First-principles data

Ti4ZnAlN2 (P-6m2) was studied in r2SCAN meta-GGA, where its average volume per atom equals 13 Å3/atom.
tetragonal Cs₂HgGeSe₄ (I4̄2m) was studied in r2SCAN meta-GGA, where its average volume per atom equals 33 Å3/atom.
cubic RuNi₃Si₈ (ruthenium nickel silicide) (Pm3̄m) was studied in MACE-MPA-0 (machine-learned potential), where its average volume per atom equals 14 Å3/atom.
Within HSE06 hybrid DFT, Tl3TeBr (C2/m) (-1.5% biaxial strain in the (100) plane) is found to have an average volume per atom of 38 Å3/atom.
trigonal Nb-Ru-Mo compound NbRuMo (P3m1) was studied in r2SCAN meta-GGA, where its average volume per atom equals 16 Å3/atom.
BaFe2Si2N (I4/mmm) was studied in HSE06 hybrid DFT (remark: doubtful), where its average volume per atom equals 17 Å3/atom.
tetragonal CdZnSe₂ (cadmium zinc selenide) (P4̄m2) (biaxially strained by +2% in the (001) plane) was studied in SevenNet-l3i5 (machine-learned potential), where its average volume per atom equals 27 Å3/atom.
Within DFT (PBEsol), tetragonal Sn₂PbSi (tin lead silicide) (I4̄2d) is found to have an average volume per atom of 32 Å3/atom.